{"compound": "C on O's site with added H near the interface of amorphous HfO2 on amorphous In2O3", "system": "2.3 Å into the amorphous In2O3 from interface 1", "method": "HSE06", "remark": "one site in one model; one charge is only metastable; the glass itself may hold the carrier; the passivant doesn't stay bonded at the defect; a nearby site is lower; a lower state of another sort isn't counted; includes a wider rearrangement of the stack; an unsure charge correction; its depth differs with its charge; this method missed its lab check", "+7/+5 CTL referenced to the VBM of amorphous In2O3 [eV]": 2.99}